Calculations on Mg2VN3 (C2/m) with r²SCAN yield a magnetic moment of 0.00 μB/atom.